r²SCAN predicts that Ga2Ni8P [Immm, No. 71] has a Ni 3d PDOS per atom integrated over occupied states of 8.9, an occupied Ni 3d band centre relative to EF of -1.95 eV, a Ga 4s PDOS per atom integrated over occupied states of 1.3, an occupied Ga 4s band centre relative to EF of -7.78 eV, a Ga 4p PDOS per atom integrated over occupied states of 2.7 and an occupied Ga 4p band centre relative to EF of -4.05 eV.

r²SCAN gives Mo4Nb [C2/m, No. 12] a Nb 4d PDOS per atom integrated over occupied states of 4.2, an occupied Nb 4d band centre relative to EF of -2.41 eV, a Mo 4d PDOS per atom integrated over occupied states of 5.1 and an occupied Mo 4d band centre relative to EF of -2.69 eV.

r²SCAN+U+rVV10 gives CoBa2Cl6 [P21/c, No. 14] a Ba 5p PDOS per atom integrated over occupied states of 6.0, a normalized first moment of the occupied Ba 5p projected density of states about the VBM of -10.85 eV, a Co 3d PDOS per atom integrated over occupied states of 7.2, a normalized first moment of the occupied Co 3d projected density of states about the VBM of -2.87 eV, a Cl 3p PDOS per atom integrated over occupied states of 5.7 and a normalized first moment of the occupied Cl 3p projected density of states about the VBM of -1.63 eV.

r²SCAN+rVV10 predicts that KCsSiTe2S [P-1, No. 2] has a Cs 5p PDOS per atom integrated over occupied states of 6.0, a normalized first moment of the occupied Cs 5p projected density of states about the VBM of -8.15 eV, a K 3p PDOS per atom integrated over occupied states of 6.0, a normalized first moment of the occupied K 3p projected density of states about the VBM of -13.64 eV, a Si 3p PDOS per atom integrated over occupied states of 2.3 and a Te 5s PDOS per atom integrated over occupied states of 1.8.

r²SCAN gives MgRuCuGa [Pmmm] a Ru 4d PDOS per atom integrated over occupied states of 7.8, an occupied Ru 4d band centre relative to EF of -2.29 eV, a Cu 3d PDOS per atom integrated over occupied states of 9.8, an occupied Cu 3d band centre relative to EF of -3.65 eV, a Ga 4s PDOS per atom integrated over occupied states of 1.2 and an occupied Ga 4s band centre relative to EF of -7.51 eV.

r²SCAN gives Ga5RhU [P4/mmm, No. 123] a Ga 4s PDOS per atom integrated over occupied states of 1.0, an occupied Ga 4s band centre relative to EF of -6.44 eV, a Ga 4p PDOS per atom integrated over occupied states of 1.8 and an occupied Ga 4p band centre relative to EF of -3.38 eV.

r²SCAN gives InZn3Ag4Ba2 [P-4m2, No. 115] a Ba 5p PDOS per atom integrated over occupied states of 6.0, an occupied Ba 5p band centre relative to EF of -13.88 eV, an Ag 4d PDOS per atom integrated over occupied states of 9.9, an occupied Ag 4d band centre relative to EF of -5.05 eV, a Zn 3d PDOS per atom integrated over occupied states of 10 and an occupied Zn 3d band centre relative to EF of -7.44 eV.

r²SCAN predicts that InNi8Fe2 [C2/m, No. 12] has an In 5p PDOS per atom integrated over occupied states of 2.7 and an occupied In 5p band centre relative to EF of -4.10 eV.

r²SCAN gives GaZn3Au4 [I4/mmm, No. 139] an Au 5d PDOS per atom integrated over occupied states of 9.7, an occupied Au 5d band centre relative to EF of -5.29 eV, a Zn 3d PDOS per atom integrated over occupied states of 10, an occupied Zn 3d band centre relative to EF of -8.05 eV, a Ga 4s PDOS per atom integrated over occupied states of 1.5 and an occupied Ga 4s band centre relative to EF of -7.00 eV.

r²SCAN predicts that SnPdCa [Pnma, No. 62] has a Pd 4d PDOS per atom integrated over occupied states of 9.5, an occupied Pd 4d band centre relative to EF of -3.20 eV, a Sn 5s PDOS per atom integrated over occupied states of 1.6, an occupied Sn 5s band centre relative to EF of -7.52 eV, a Sn 5p PDOS per atom integrated over occupied states of 3.3 and an occupied Sn 5p band centre relative to EF of -2.51 eV.

r²SCAN predicts that W2La2C3 [C2/m, No. 12] has a La 5d PDOS per atom integrated over occupied states of 2.2, a La 4f PDOS per atom integrated over occupied states of 0.2, an occupied La 4f band centre relative to EF of -1.89 eV, a W 5d PDOS per atom integrated over occupied states of 4.7, an occupied W 5d band centre relative to EF of -3.12 eV and a C 2p PDOS per atom integrated over occupied states of 3.2.

r²SCAN+rVV10 gives LaBiOTe2 [P4/nmm] a La 5d PDOS per atom integrated over occupied states of 1.3, a normalized first moment of the occupied La 5d projected density of states about the VBM of -3.06 eV, a La 4f PDOS per atom integrated over occupied states of 0.2, a normalized first moment of the occupied La 4f projected density of states about the VBM of -2.28 eV, a Bi 6s PDOS per atom integrated over occupied states of 1.9 and a normalized first moment of the occupied Bi 6s projected density of states about the VBM of -10.79 eV.